Simulation summary

low quartz (silica), fluorine-germanium pair (FO–GeSi), charge 0, spin 1/2, about C1 symmetry, nucleus: O with 2 Si at 1.62 Å, 3.24 Å from the atom with the most spin | DFT-HSE06 | Fermi contact hyperfine coupling a_iso of ¹⁷O: -10.5 MHz | electron–nuclear dipolar coupling constant T for ¹⁷O (A∥ = A_iso + 2T): -1.98 MHz | CQ(¹⁷O): -5.40 MHz | quadrupole asymmetry parameter: 0.20 | atomic spin population (Voronoi partitioning): 0.023 electrons | net s-electron spin within the atom's projector augmented-wave sphere: 0.001 electrons
wurtzite zinc oxide, arsenic dopant on an oxygen site (AsO), charge +1, spin 1, about C1 symmetry, nucleus: O with 4 Zn at 1.94 to 1.99 Å, 3.3 Å from the atom with the most spin | PBEsol on HSE06 geometries | Fermi contact hyperfine coupling a_iso of ¹⁷O: -10.6 MHz | electron–nuclear dipolar coupling constant T for ¹⁷O (A∥ = A_iso + 2T): -5.44 MHz | CQ(¹⁷O): -0.72 MHz | atomic spin population (Voronoi partitioning): 0.070 electrons
baddeleyite (zirconium dioxide), antimony dopant on a zirconium site (SbZr), charge 0, spin 1/2, about C1 symmetry, nucleus: O with 1 Sb at 2.04 Å and 2 Zr at 2.09 to 2.17 Å, 2.04 Å from the atom with the most spin | r²SCAN on HSE06 geometries (remark: this charge is never the stable one; in a test radical the isotropic part was over 25% off the all-electron value) | Fermi contact hyperfine coupling a_iso of ¹⁷O: -67.0 MHz | electron–nuclear dipolar coupling constant T for ¹⁷O (A∥ = A_iso + 2T): -14.0 MHz
θ-aluminum oxide, nitrogen dopant on an oxygen site (NO), charge 0, spin 1/2, on the O site with 3 Al at a mean 1.79 Å, about Cs symmetry, nucleus: O with 3 Al at 1.76 to 1.88 Å, 2.9 Å from the atom with the most spin | DFT-HSE06 | Fermi contact hyperfine coupling a_iso of ¹⁷O: -3.78 MHz | electron–nuclear dipolar coupling constant T for ¹⁷O (A∥ = A_iso + 2T): -3.71 MHz | CQ(¹⁷O): 3.71 MHz | quadrupole asymmetry parameter: 0.33 | atomic spin population (Voronoi partitioning): 0.021 electrons | net s-electron spin within the atom's projector augmented-wave sphere: 0.001 electrons
monoclinic hafnia (space group P2_1/c, #14), nitrogen-hydrogen pair (N_O–H_i), charge +1, spin 1/2, on the O site with 3 Hf at a mean 2.08 Å, about C1 symmetry, nucleus: O with 4 Hf at 2.16 to 2.30 Å and 1 H at 2.38 Å, 2.87 Å from the atom with the most spin | r²SCAN on HSE06 geometries (remark: this charge is never the stable one; in a test radical the isotropic part was over 25% off the all-electron value) | Fermi contact hyperfine coupling a_iso of ¹⁷O: -5.41 MHz | electron–nuclear dipolar coupling constant T for ¹⁷O (A∥ = A_iso + 2T): -4.08 MHz
monoclinic gallium(III) oxide, carbon-fluorine pair (CO–FO), charge 0, spin 1/2, on the O site with 3 Ga at a mean 1.91 Å and the O site with 3 Ga at a mean 1.87 Å, about C1 symmetry, nucleus: O with 3 Ga at 1.80 to 1.98 Å, 2.89 Å from the atom with the most spin | PBEsol on HSE06 geometries (remark: this charge is never the stable one) | Fermi contact hyperfine coupling a_iso of ¹⁷O: -19.5 MHz | electron–nuclear dipolar coupling constant T for ¹⁷O (A∥ = A_iso + 2T): -6.19 MHz | CQ(¹⁷O): 6.57 MHz | atomic spin population (Voronoi partitioning): 0.044 electrons
monoclinic HZO (HfZrO4) (space group Pc, #7), gallium dopant on a hafnium site (GaHf), polar orthorhombic phase, Hf and Zr in alternate (001) planes, charge +1, spin 1, about C1 symmetry, nucleus: O with 2 Hf at 2.09 to 2.19 Å, 1 Zr at 2.24 Å and 1 O at 2.26 Å, 5.03 Å from the atom with the most spin | DFT-HSE06 (remark: a lower, rearranged state exists) | Fermi contact hyperfine coupling a_iso of ¹⁷O: -29.8 MHz | electron–nuclear dipolar coupling constant T for ¹⁷O (A∥ = A_iso + 2T): -30.4 MHz | CQ(¹⁷O): -5.00 MHz | quadrupole asymmetry parameter: 0.10 | atomic spin population (Voronoi partitioning): 0.371 electrons | net s-electron spin within the atom's projector augmented-wave sphere: 0.010 electrons
monoclinic IGZO (InGaZnO4) (space group P2/m, #10), fluorine-nitrogen pair (FO–NO), Ga and Zn ordered in rows, charge +1, spin 1/2, on the O site with 2 Ga and 2 Zn at a mean 2.03 Å and the O site with 3 In and 1 Zn at a mean 2.12 Å, about Cs symmetry, nucleus: O with 2 Ga at 1.88 to 2.21 Å and 2 Zn at 1.96 to 1.98 Å, 2.79 Å from the atom with the most spin, mean of 2 alike | PBEsol on HSE06 geometries | Fermi contact hyperfine coupling a_iso of ¹⁷O: -11.4 MHz | electron–nuclear dipolar coupling constant T for ¹⁷O (A∥ = A_iso + 2T): -7.03 MHz | CQ(¹⁷O): 2.84 MHz | atomic spin population (Voronoi partitioning): 0.041 electrons
diamond cubic silicon (space group Fd-3m, #227), fluorine-oxygen pair (F_i–O_i), charge 0, spin 1/2, about Cs symmetry, nucleus: O with 2 Si at 1.61 to 1.65 Å, part of the defect, 3.42 Å from the atom with the most spin | DD-PBE0 on HSE06 geometries (remark: this charge is never the stable one) | Fermi contact hyperfine coupling a_iso of ¹⁷O: -2.45 MHz | electron–nuclear dipolar coupling constant T for ¹⁷O (A∥ = A_iso + 2T): -0.41 MHz | CQ(¹⁷O): -4.20 MHz | atomic spin population (Voronoi partitioning): 0.006 electrons